Computed values

With LDA, we obtain for Ti2Co2Cu (space group P4/mbm) a volume of 12.3 Å³/atom.

With SevenNet-l3i5+D3(BJ) (machine-learned potential), we obtain for Ag2TeSO6 (space group Cm) a volume of 15.2 Å³/atom.

Calculations on In3BiSSeTe4 (space group Cm) with rVV10 yield a volume of 30.5 Å³/atom.

Calculations on TaMnCo2 (space group Fm-3m) with MACE-MPA-0 (machine-learned potential) yield a volume of 13.2 Å³/atom.